DFT results

reaction Sc(MeCp)* → Sc* + (MeCp)* on Sc/Si-terminated ScSi(010) (axes c < a < b) | rev-vdW-DF2 (remark: the saddle has no imaginary mode on a rigid slab; DFT didn't follow the whole path) | dTS(Sc-C), breaking bond: 3.02 Å | q_ads(TS), net Bader charge: -0.36 e | ΔZPE‡ (forward): 0.02 eV